{"formula": "ZrRb₂Cl₆", "sg": "R-3", "xc": "rVV10", "remark": "without LO-TO splitting", "highest Γ-point phonon frequency [cm⁻¹]": 322}